Computed values

Formula & Space group & Case & Functional & Remark & Result \\
\hline
BGe2P & I-42d & - & WC & - & enthalpy of formation 0.00 eV per atom \\
Li$_{3}$Sb & Fm-3m & +1.2% shear strain between [110] and [001] & optPBE-vdW & - & E(ε) − E(0) 0.374 meV/atom; shear component of the stress tensor 0.570 GPa \\
GeSiN2O & Cm & +1.5% biaxial strain in the (001) plane, other dimensions held & DFT-LDA & - & calculated E$_{g}$^dir 3.519 eV \\
HfO$_{8}$PbSr$_{4}$ & P2/m & +4.5% shear strain between [001] and [010] & r2SCAN meta-GGA & without LO-TO splitting & top zone-centre optical mode 630 cm⁻¹ \\
NiS$_{4}$Zr$_{2}$ & Cm & - & r2SCAN meta-GGA & - & enthalpy of formation -1.59 eV per atom \\
ordered Ga$_{0.2}$Al$_{0.8}$As$_{0.2}$Sb$_{0.8}$ & R3m & - & r2SCAN meta-GGA & - & isotropic shear modulus μ (Hill approximation) 33.12 GPa; Hill Young's modulus E$_{H}$ 83.26 GPa; elastic constant C$_{11}$ 104.9 GPa; elastic constant C$_{12}$ 34.97 GPa; elastic constant C$_{13}$ 29.56 GPa; elastic constant C$_{33}$ 116.2 GPa \\
AgCuCdSnSeS3 & P1 & -1.5% biaxial strain in the (010) plane & r2SCAN meta-GGA & - & cell volume per atom 23.3 Å³/atom \\
ordered MgScMo$_{0.5}$W$_{0.5}$O$_{4}$ & C2/m & -0.75% uniaxial strain along [010] & HSE06 hybrid DFT & not the ground state; without LO-TO splitting & top zone-centre optical mode 660 cm⁻¹ \\
LiScSe2 & R-3m & - & DFT (PBEsol) & - & enthalpy of formation -1.62 eV per atom \\
ordered BaSi$_{0.5}$Ge$_{0.5}$O$_{3}$ & P2$_{1}$ & - & G0W0+BSE & - & E$_{b}$ (lowest direct exciton) 0.795 eV; first bright exciton energy E$_{X}$ 5.902 eV; refractive index at 589 nm including excitonic effects 1.774 \\
ordered W$_{0.75}$Mo$_{0.25}$S$_{2}$ & Pmm2 & - & r2SCAN+D3(BJ) & - & cell volume per atom 18.0 Å³/atom \\
FrLuSe$_{2}$ & P6$_{3}$/mmc & - & DFT (PBEsol) & - & lowest zone-centre optic mode frequency (negative when imaginary) 30.21 cm⁻¹; relative permittivity ε$_{r}$ (electronic contribution, averaged over directions) 6.262; long-wavelength refractive index n$_{∞}$ averaged over polarisation directions 2.502; birefringence Δn (n$_{e}$ − n$_{o}$) -0.113 \\